DFT results

| Compound | Space group | System | Method | Remark | Result |
|---|---|---|---|---|---|
| wurtzite InSb | P63mc | (10-10) surface | r²SCAN | - | specific surface energy 0.38 J m-2 |
| Al$_2$Si$_2$O$_7$ | C2/m, #12 | - | r²SCAN | - | magnetic moment per atom 0.00 μ_B/atom |
| InGe$_2$Te | P$\bar{3}$m1, #164 | carriers: both | HSE06 with spin-orbit coupling where it matters, at 300 K | - | conduction-band DOS effective mass from HSE06 0.14 mₑ; hole density-of-states effective mass (HSE06) 0.82 mₑ |
| SF$_4$ (301) surface | Fdd2, #43 | - | r²SCAN+rVV10 | - | specific surface energy 0.10 J m-2 |
| Re2IrAl2 | I4/mmm | - | Meep, on r²SCAN | - | dense-line contrast of the mask 95.4 %; mask ΔBF between two pitches 5.9 nm |
| TaCoSi | F$\bar{4}$3m, #216 | temperature: 300, bands: hse06, carriers: holes, doping: 19 | r²SCAN's bands fitted to HSE06's (with spin-orbit coupling) | - | bandgap of the input band structure (HSE06 with SOC) 1.67 eV |
| Ti$_2$MoC$_3$ (130) surface | Immm, #71 | - | r²SCAN | - | work function 3.87 eV |
| TeS$_2$O$_8$ | P$\bar{1}$, #2 | - | r²SCAN+rVV10 | - | highest Γ-point phonon frequency without LO–TO splitting 1406 cm⁻¹; dominant Raman peak position (120–400 cm⁻¹ window) 329 cm⁻¹; Raman scattering efficiency of the strongest peak in the 120–400 cm⁻¹ range 274.5 10⁻⁹ per cm and steradian; integrated intensity of the strongest Raman peak between 120 and 400 cm⁻¹ relative to the whole spectrum 18 %; total Raman scattering efficiency in the 120–400 cm⁻¹ range (excluding LO modes) 692.1 10⁻⁹ per cm and steradian |
| Be$_3$V$_2$O$_8$ | C2, #5 | - | r²SCAN | - | cell volume per atom 9.7 Å³/atom |
| RhPtAl2 | Fm-3m | - | GGA-PBEsol | - | theoretical density 10.64 g cm⁻³; density of states at the Fermi level 0.63 per eV per atom |
| AcN | P63mc | temperature: 300 | r²SCAN | - | κ$_{ph}$ ∥ c (300 K, BTE, r2SCAN) 31.64 W/(m·K) |
| Sn$_3$WO$_6$ (021) surface | C2/m, #12 | - | r²SCAN | - | specific surface energy 0.28 J m-2 |
| Sc2AsS | R-3m | (10-14) surface | r²SCAN | - | specific surface energy 0.66 J m-2 |
| AgCuP2S2 | P31 | - | r²SCAN | - | enthalpy of formation -0.22 eV atom⁻¹ |
| NbWGeSi$_3$ | P4mm, #99 | - | r²SCAN | - | shear modulus 168 GPa; Young's modulus (Y) 392 GPa |
| Ta$_3$W$_2$B$_{12}$ | Immm, #71 | - | r²SCAN | - | cell volume per atom 9.2 Å³/atom |
| Pb7Bi4Te13 | P-1 | - | r²SCAN+rVV10 | - | magnetic moment per atom 0.00 μ_B/atom |
| InGaAsP | Pmm2, #25 | - | r²SCAN | - | magnetic moment per atom 0.00 μ_B/atom |
| Sr$_3$LaAgMn$_2$O$_9$ (10$\bar{1}$1) surface | P321, #150 | - | r²SCAN | may be polar | specific surface energy 1.25 J m-2 |
| Rb$_2$HgZn$_2$GeTe$_6$ | C2/c, #15 | - | r²SCAN+rVV10 | - | bulk modulus 24 GPa |
| Na$_2$SnCl$_4$ | Fmm2, #42 | - | r²SCAN+rVV10 | - | bulk modulus 19 GPa |
| Cs$_3$CuO$_3$ | Pbca, #61 | - | Boltzmann equation in r²SCAN+U | - | relative contribution of phonon coherences to the lattice thermal conductivity at 300 K (BTE, r2SCAN+U) 49.00 %; mean fractional linewidth ⟨Γ/ω⟩ at T = 300 K from the r2SCAN+U phonon Boltzmann equation 5.10 % |
| LiMg$_3$Zr$_4$N$_8$ | P$\bar{4}$m2, #115 | - | r²SCAN | - | theoretical density 5.05 g cm⁻³; energy above the convex hull of competing phases 85 meV atom⁻¹; atomization energy per atom 5.71 eV atom⁻¹; density of states at the Fermi level 0.24 per eV per atom |
| TiH2 | R-3m | spin-orbit: if heavy | isotropic Eliashberg theory in r²SCAN | - | T$_c$ from the isotropic Eliashberg equations using r2SCAN with any SOC correction applied 0.3 K |